Calculated properties

Calculations on gaseous YCp2Br⁺ (doublet, cation of: bromobis(cyclopentadienyl)yttrium) with ωB97X-D3(BJ) yield a highest Hirshfeld spin population on one cyclopentadienyl ligand of 0.77 and an integrated spin density on the Br atom (Hirshfeld partitioning) of 0.14.